Simulation summary

Calculations on In on Sn's site next to Sb on Sn's site in rutile SnO2 [P42/mnm] (charge +1, spin 1/2, about Cs symmetry, nucleus: Sn with 6 O at 2.05 to 2.08 Å, 4.77 Å from the atom with the most spin, mean of 2 alike) with DD-PBE0 on HSE06 geometries yield a N↑ − N↓ in the atom's Voronoi cell of 0.000 electrons.
With r2SCAN, we obtain for an O atom (bonded to 1 Ga and 2 Zn; 3.60 Å from the defect) at interstitial H (charge -1; as H on metal; nearest metals Zn at 1.7 Å, Zn at 1.7 Å, Zn at 2.2 Å, Zn at 2.8 Å and Zn at 3.4 Å) in a-GaZnO (Ga:Zn = 1:5) (remark: not checked against measurements; a learned potential made the glass; usually not the lowest form at this charge; without the cell's charged background, about 0.2 eV higher per unit of positive charge; with the core hole its sign may differ) an O 1s XPS binding energy shift (initial-state approximation) referenced to the mean of all O sites in the defect-free film of -0.48 eV and an initial-state O 1s core-level binding energy shift relative to the same atom in the defect-free structure of -0.18 eV.
With HSE06, we obtain for Al on C's site next to interstitial H in C [Fd-3m] (net spin 1 μB at charge -1 and 0 μB at charge -2) (remark: the pair isn't bound at some charges; such barriers missed their lab check, and real ones can be far lower) a classical electron capture barrier at charge -1 from the configuration coordinate diagram of 0.03 eV and a Marcus electron-capture barrier, q = -1 of 0.04 eV.
Calculations on a surface Hf atom (bonded to 6 O, and to Cl of the adsorbate; 1.8 Å below the adsorbate-free surface's top heavy atom) beside intact adsorbed SiMe2Cl2 on hydroxylated monoclinic HfO2(-111), with 2.3 terminal OH and 2.3 bridging OH per nm² (coverage 0.76 per nm²) with r2SCAN on r2SCAN+rVV10 geometries (remark: partly dissociated, with a bond stretched by over 18%; at best metastable, as a reacted form is lower) yield a net Bader charge of the hafnium atom in the ground state of 2.65 e and a final-state Bader charge of Hf, including the core-hole charge of 2.77 e.
Calculations on the (V_N–Be_Ga) defect complex in wurtzite gallium(III) nitride (charge +1, spin 1/2, about C3v symmetry, nucleus: Ga with 4 N at 1.94 to 1.95 Å, 3.22 Å from the atom with the most spin) with PBEsol on HSE06 geometries (remark: this charge is never the stable one) yield a ⁶⁹Ga quadrupolar coupling constant CQ of -3.47 MHz and a N↑ − N↓ in the atom's Voronoi cell of 0.005 electrons.
Calculations on one impact of a neutral 25 eV Kr atom on (2×1)-reconstructed Si0.5Ge0.5(100) surface with every dimer atom capped by a single Cl (incident along the normal, on a line that passes 0.53 Å from Cl 2.0 Å above the top and 1.22 Å from Ge at the top, slab at 0 K) with RPBE molecular dynamics (remark: not checked against measurements; one trajectory, not a mean) yield a kinetic energy Ek of Kr after scattering from the surface of 1.47 eV and a fraction of incident energy retained by the reflected Kr of 5.9 %.
Calculations on gaseous MnCl (name: manganese monochloride) with binary-encounter-Bethe (BEB) theory on G0W0 levels//ωB97X-D3(BJ) (remark: not checked against measurements) yield a total electron impact ionisation cross-section at 70 eV of 7.56 Å², a total electron impact ionisation cross-section at 100 eV of 7.29 Å², a total electron impact ionisation cross-section at 200 eV of 5.86 Å², a total electron impact ionisation cross-section at 500 eV of 3.56 Å² and a total electron impact ionisation cross-section at 1000 eV of 2.20 Å².
Calculations on vacancy-mediated vanadium diffusion in cubic Mo3Al [#223] (on Mo's site, paired with a vacancy of Mo) with optB86b-vdW on r2SCAN geometries (remark: not checked against measurements) yield an Eb(solute–vacancy), with Eb > 0 for attraction of -0.02 eV.
Calculations on a Zn atom (bonded to 4 O; 3.73 Å from the defect) at an O vacancy holding two H (charge 0; as two H on metals; the missing O was bonded to 4 In; nearest metals In at 2.1 Å, In at 2.3 Å, In at 2.4 Å, In at 2.8 Å and Zn at 3.7 Å) in a-InZnO (In:Zn = 2:1) with r2SCAN (remark: such values missed their lab check; a learned potential made the glass) yield a ⁶⁷Zn quadrupole coupling constant (C_Q) of 25.8 MHz and an asymmetry parameter η of the electric field gradient tensor of 0.26.
With r2SCAN+rVV10, we obtain for the band of the twist of CH2 bonded to two C (mixed with the bend of CH bonded to two C and Ir; wag of CH2 bonded to two C; 5 modes per cell) at the reacting site after the step O-H* + Ir(EtCp)(cod) → O-Ir(cod)* + EtCpH (cod = 1,5-cyclooctadiene) on α-cristobalite SiO2(101) slab bearing 4.9 single silanols (≡Si-OH) per square nanometer of surface (1.6 nm² cell) (remark: the product may have lower forms) a contrib. of named motion to band of 44 %.
With rev-vdW-DF2, we obtain for the reaction Ti(CH3)Cp2* → TiCp2* + CH3* on Si/Ti-terminated C54-TiSi2(131) (axes a < b < c) (remark: this method puts whole depositions too far uphill; an adsorbate's ring lies on the surface, and has nearly left its metal) a reaction energy E_rxn, non-interacting separate adsorbates of -0.69 eV.
Calculations on Ge substituting for Al at the Σ3 (111)[1-10] symmetric tilt grain boundary in NiAl with the CsCl structure (one solute atom per 0.57 nm²) with RPBE (remark: not checked against measurements) yield a solute segregation energy to the energetically preferred site from a substitutional site in bulk NiAl (negative if bound) of -0.31 eV.
Calculations on interstitial S in RhAl [Pm-3m] (most stable site, S next to 2 Al and 4 Rh, S taken from H2S with release of H2) with r2SCAN (remark: not checked against measurements; the small cell strains the interstitial, raising its energy) yield a solution energy E_sol excluding zero-point energy of 5.95 eV and a heat of solution with zero-point correction of 5.89 eV.
With harmonic transition-state theory on rev-vdW-DF2, we obtain for CH3CH2OH* → CH3CH2O* + H* on Ir(111) precovered with 7.8 CO/nm² (1.03 nm² cell) (remark: this method missed its lab check on clean surfaces' barriers; the layer rearranges into a higher form than its reference, and a lower one may exist) a log10 of the forward rate constant in s⁻¹ at 200 °C of 6.6, a log10 of the forward rate constant in s⁻¹ at 300 °C of 7.7, a log10 of the forward rate constant in s⁻¹ at 400 °C of 8.4 and a log10 of the reverse rate constant in s⁻¹ at 300 °C, per site at unit coverages of 8.8.
With rev-vdW-DF2, we obtain for an ordered monolayer of the carboxylic acid C12H22O2 (R-COOH → RCOO* + ½ H2, R = undec-10-enyl) on bare (100) surface of TiN (3.74 molecules per nm², 1 per cell) (remark: this kind of calculation missed its lab check) a monolayer height, measured from the uncoated surface's highest atom to the molecules' highest atom with H omitted of 11.9 Å.
Calculations on the etch step *In + *AsH2 + HBr(g) → *In-Br + AsH3(g) (HBr turning AsH2 into AsH3; once the site has reacted with 2 HBr) on bare InAs(110) slab (1.57 nm² cell) with r2SCAN+rVV10 (remark: its k-points omit Γ, so the gap may be too wide) yield a slab HOMO energy vs. vacuum before the reaction step of -5.90 eV, an E_LUMO − E_vac of the slab before reaction of -4.20 eV, a highest occupied eigenvalue of the reacted slab, referenced to the vacuum level, with no gas-phase products present of -5.85 eV and an E_LUMO − E_vac of the slab (after the step, any gaseous product desorbed) of -4.28 eV.